Compound & Symmetry & System & Method & Remark & Result \\
\hline
monoclinic Sr₂PbSnO₆(010) & P2₁/c, No. 14 & 11.8 Å thick layer & r2SCAN meta-GGA & - & electron affinity 5.13 eV \\
monoclinic Ga₃Al₄N₇ & Cm, No. 8 & Fe_Ga (site 3 of 3), 1 in every 6 substituted & r2SCAN meta-GGA & - & total spin moment m_s of the cell 5 μ_B; maximum spin magnetic moment on a single atom 3.717 μ_B \\
monoclinic Mg₃Cd₂HgTe₆ & Cm, No. 8 & v_Te⁰ (site 6 of 6), 36-atom cell, chemical potentials of the pure elements & N12 & - & formation energy E_f 3.01 eV \\
La3CuGeS7 & P63 & Cl substituting for S (site 2 of 3), 1 in 14 & DFT-LDA & doubtful: it includes the strain energy of another functional's geometry & substitution energy E_sub 0.65 eV \\
Zr7TaC4N4 & Pm & Hf substituting for Zr (site 5 of 7), 14.3% Hf & DFT (PBEsol) & - & near-Fermi-level density of states (DOS, window half-width ≈ 0.4 eV) 0.317 states/eV per atom \\
RbLiCdS2 & C2/m & (010) surface, 8.4 Å film & HSE06 hybrid DFT & - & surface formation energy 0.39 J/m² \\
hexagonal zirconium(IV) selenide (ZrSe₂) & P6₃mc, No. 186 & two-dimensional crystal, 4 monolayers & DFT-LDA & doubtful: the gap is so narrow that the bands may be inverted & hole effective mass (harmonic mean over directions) 0.171 m0 \\
Pd2Cu3Ga8 & Cmmm & (010) surface, 12.3 Å film & DFT (PBEsol) & - & surface formation energy 1.23 J/m² \\
orthorhombic Rh₂Sn(110) & Pnma, No. 62 & 8.4 Å thick layer & DFT (PBEsol) & - & work function Φ 4.59 eV \\
orthorhombic MoPd₅(010) & Cmmm, No. 65 & 17.4 Å thick layer & MEAM (force field) & - & surface formation energy 1.56 J/m² \\
orthorhombic CaVO₃ & - & Na_Ca, 1 in every 8 substituted & DFT (PBEsol) & - & near-Fermi-level density of states (DOS, window half-width ≈ 0.4 eV) 0.345 states/eV per atom \\
CoNi & - & (001)-oriented slab, thickness ≈ 8 Å, indexed as {10-11} in the underlying hexagonal cell, Ir substituted for the outermost Co & r2SCAN meta-GGA & - & magnetization M 0.96 μB/atom \\
orthorhombic ZrAsS(100) & Immm, No. 71 & 8.9 Å thick layer & DFT-LDA & - & work function Φ 4.44 eV \\
cubic MgHfFe₄ & F4̄3m, No. 216 & - & r2SCAN meta-GGA & - & near-Fermi-level density of states (DOS, window half-width ≈ 0.4 eV) 0.787 states/eV per atom; spin polarization near E_F -48.17 %; maximum spin magnetic moment on a single atom 2.429 μ_B \\
B8N3P4As & Pmm2 & Ge substituting for B (site 1 of 6), 1 in 32 & DFT-LDA & - & total spin moment m_s of the cell 0.925 μ_B; maximum spin magnetic moment on a single atom 0.396 μ_B \\
NiAl & P-3m1 & - & DFT (PBEsol) & - & near-Fermi-level density of states (DOS, window half-width ≈ 0.4 eV) 1.136 states/eV per atom \\
monoclinic Mg₂Zn₄Se₄TeS & Cm, No. 8 & - & DFT (PBEsol) & - & conduction-band effective mass 0.13 m0 \\
monoclinic SrPt₂SnAs(010) & P2₁/m, No. 11 & 8.9 Å thick layer & rMS-RPBEl & - & surface formation energy 0.66 J/m² \\
rhombohedral SrMg₂Rh(112̄0) & R3m, No. 160 & 11.5 Å thick layer & r²SCAN+SOC & doubtful: it includes the strain energy of another functional's geometry & surface formation energy 0.79 J/m² \\
orthorhombic CsGdCdSe₃ & Cmcm, No. 63 & Bi_Cd, 1 in every 6 substituted & r2SCAN meta-GGA & doubtful & total spin moment m_s of the cell 42 μ_B; maximum spin magnetic moment on a single atom 7.014 μ_B \\
trigonal HgZn₃Se₄(112̄0) & P3m1, No. 156 & 4.1 Å thick layer & DFT (PBEsol) & - & electron affinity 3.62 eV \\
tetragonal CsK₂PdF₅ & P4/mbm, No. 127 & v_F⁰ (6-fold site), 36-atom simulation cell & HSE06 hybrid DFT & doubtful: a label or description may not fit the structure that was computed & mean outward relaxation of the nearest neighbours around the defect -0.122 angstrom \\
In2AlNAs2 & I-4m2 & (100) surface, 7.9 Å film & r2SCAN meta-GGA & - & surface formation energy 0.70 J/m² \\
Mn₃Ga & - & (101̄0)-oriented slab, about 9 Å thick, with aluminum in place of the outermost gallium & HSE06 hybrid DFT & - & maximum spin magnetic moment on a single atom 3.812 μ_B \\